First-principles data

| Formula | Symmetry | Case | Theory | Result |
|---|---|---|---|---|
| RbNa2TaSe4 | I-42m | - | r²SCAN+D3(BJ) | static dielectric constant 7.7 |
| AuPtScMg | F4̄3m | on the lattice of MgScPtCu | DFT (LDA) | density of states within about 0.2 eV of the Fermi level 0.424 states/eV per atom; mean Fermi velocity 8.897 10⁵ m/s |